First-principles data

Q: What does PET-MAD, on structures that it relaxed and DFT didn't give for the (0001) surface of MgTi3Co4 (space group R-3m, No. 166) (remark: on the Mg side of (0001), next to Co, Mg and Ti)?
A: The N2 dissociation barrier from the adsorbed state, with energies and relaxed structures from a machine-learned interatomic potential is 0.15 eV and the co-adsorption energy of neighbouring N2 fragments from a machine-learning interatomic potential at its own optimised geometries is -0.70 eV.